OFR2 run on (101) tetragonal Ir2PdGa3 surface [P4/mmm], 14.0 Å thick finished: electronic density of states near the Fermi level (within about 0.2 eV) = 0.352 states/eV per atom
OFR2 run on MgYNiCu [F-43m] finished: electronic density of states near the Fermi level (within about 0.2 eV) = 0.692 states/eV per atom, Fermi velocity averaged over the Fermi surface = 5.346 10⁵ m/s
DFT (PBEsol) run on (11-20) trigonal PdNiAuIn2 surface [P3m1], 4.4 Å thick finished: electronic density of states near the Fermi level (within about 0.2 eV) = 0.522 states/eV per atom
r2SCAN+SOC run on ScZrGa4 [Imm2] finished: electronic density of states near the Fermi level (within about 0.2 eV) = 0.377 states/eV per atom
hybrid DFT (HSE06) run on (100) tetragonal CaRh2Ge2 surface [P4/nmm], 6.3 Å thick finished: electronic density of states near the Fermi level (within about 0.2 eV) = 0.389 states/eV per atom
r2SCAN+D3(BJ)-ATM run on (10-10) hexagonal NbCu2 surface [P6/mmm], 11.0 Å thick finished: electronic density of states near the Fermi level (within about 0.2 eV) = 0.644 states/eV per atom
DFT (r2SCAN) run on (10-10) trigonal In6N3PAs2 surface [P31m], 17.3 Å thick finished: electronic density of states near the Fermi level (within about 0.2 eV) = 0.047 states/eV per atom
DFT (r2SCAN) run on ZnAl3, (110) thin film, approx. thickness: 8 Å, orientation: {100} (parent cubic basis) finished: electronic density of states near the Fermi level (within about 0.2 eV) = 0.409 states/eV per atom
rMS-RPBEl run on (010) triclinic Pt7Cu4 surface [P-1], 4.6 Å thick finished: electronic density of states near the Fermi level (within about 0.2 eV) = 1.235 states/eV per atom
DFT (PBEsol) run on (100) tetragonal MgHfBi surface [P4/nmm], 4.3 Å thick finished: electronic density of states near the Fermi level (within about 0.2 eV) = 1.342 states/eV per atom
AM05 run on monoclinic ZrTaC [C2/m] finished: electronic density of states near the Fermi level (within about 0.2 eV) = 0.710 states/eV per atom
DFT (r2SCAN) run on (010) orthorhombic Sc5As4Se surface [Immm], 8.1 Å thick finished: electronic density of states near the Fermi level (within about 0.2 eV) = 0.266 states/eV per atom
r2SCAN+SOC run on BaPt4Si4 [I4/m] finished: electronic density of states near the Fermi level (within about 0.2 eV) = 0.240 states/eV per atom
DFT (LDA) run on CrMnSe4 [P2/m] finished: electronic density of states near the Fermi level (within about 0.2 eV) = 0.402 states/eV per atom, degree of spin polarisation around EF = 60.08 %, largest local magnetic moment (spin contribution) = 3.071 μ_B
DFT (LDA) run on Ag3Sn4 [C2/m], (001) surface, 11.1 Å film finished: electronic density of states near the Fermi level (within about 0.2 eV) = 0.371 states/eV per atom
vdW-DF-cx run on (100) rutile-type chromium dioxide surface, 11.0 Å thick finished: electronic density of states near the Fermi level (within about 0.2 eV) = 0.341 states/eV per atom, degree of spin polarisation around EF = 99.81 %, largest local magnetic moment (spin contribution) = 2.149 μ_B
r2SCAN+rVV10 run on L12 titanium trialuminide [Pm-3m] finished: electronic density of states near the Fermi level (within about 0.2 eV) = 0.550 states/eV per atom, Fermi velocity averaged over the Fermi surface = 5.436 10⁵ m/s
DFT (r2SCAN) run on (100) orthorhombic Cu5In surface [Cmmm], 3.8 Å thick (remark: doubtful) finished: electronic density of states near the Fermi level (within about 0.2 eV) = 0.293 states/eV per atom
r2SCAN+SOC run on monoclinic Sc4BBr3Cl2 [C2/m] finished: electronic density of states near the Fermi level (within about 0.2 eV) = 0.419 states/eV per atom
DFT (PBEsol) run on NiAlGe [F-43m], (110) surface, 3.9 Å film finished: electronic density of states near the Fermi level (within about 0.2 eV) = 0.455 states/eV per atom
DFT (LDA) run on hexagonal Zr6ZnSb2 [P-62m] finished: electronic density of states near the Fermi level (within about 0.2 eV) = 0.672 states/eV per atom
r2SCAN+SOC run on hexagonal BaAg2 [P6/mmm] finished: electronic density of states near the Fermi level (within about 0.2 eV) = 0.384 states/eV per atom, Fermi velocity averaged over the Fermi surface = 6.088 10⁵ m/s
hybrid DFT (HSE06) run on (100) tetragonal Fe7Co surface [I4/mmm], 9.9 Å thick finished: electronic density of states near the Fermi level (within about 0.2 eV) = 0.422 states/eV per atom, largest local magnetic moment (spin contribution) = 3.210 μ_B
DFT (PBEsol) run on (001) NaCl-type neptunium nitride surface, 9.6 Å thick finished: electronic density of states near the Fermi level (within about 0.2 eV) = 2.529 states/eV per atom, degree of spin polarisation around EF = 83.08 %
DFT (r2SCAN) run on ZrPd2Sb [P63/mmc], (10-10) surface, 11.5 Å film finished: electronic density of states near the Fermi level (within about 0.2 eV) = 0.399 states/eV per atom
hybrid DFT (HSE06) run on FeCo4Ge, (100) thin film, roughly 15 angstroms thick, using the ordered phase's crystallographic axes, outermost cobalt atoms replaced by iridium finished: electronic density of states near the Fermi level (within about 0.2 eV) = 0.344 states/eV per atom, degree of spin polarisation around EF = -25.47 %, largest local magnetic moment (spin contribution) = 3.341 μ_B
DFT (r2SCAN) run on ZrNiGe [Pnma], (001) surface, 7.3 Å film finished: electronic density of states near the Fermi level (within about 0.2 eV) = 0.766 states/eV per atom
hybrid DFT (HSE06) run on BaMgAu [P-62m], (10-10) surface, 7.0 Å film finished: electronic density of states near the Fermi level (within about 0.2 eV) = 0.585 states/eV per atom
DFT (PBEsol) run on orthorhombic Pd6CuZn2 [Fmmm] finished: electronic density of states near the Fermi level (within about 0.2 eV) = 0.535 states/eV per atom, Hill-averaged shear modulus GH = 57.81 GPa, Young's modulus (Voigt–Reuss–Hill average) = 156.9 GPa, ν (Hill average) = 0.357, longitudinal acoustic velocity (polycrystalline average) = 4.836 km s⁻¹, polycrystalline shear wave velocity = 2.279 km s⁻¹
r2SCAN+SOC run on (110) tetragonal V3Ag2 surface [I4/mmm], 4.2 Å thick finished: electronic density of states near the Fermi level (within about 0.2 eV) = 1.010 states/eV per atom
DFT (r2SCAN) run on CaY4Pt5, (101) thin film, slab thickness ca. 10 Å, Miller indices {510} in the underlying cubic lattice, Au substitution at the outermost Pt positions finished: electronic density of states near the Fermi level (within about 0.2 eV) = 0.547 states/eV per atom
DFT (PBEsol) run on (10-10) rhombohedral YRuCo2Ga4 surface [R-3m], 4.7 Å thick finished: electronic density of states near the Fermi level (within about 0.2 eV) = 0.777 states/eV per atom, degree of spin polarisation around EF = -10.79 %, largest local magnetic moment (spin contribution) = 1.157 μ_B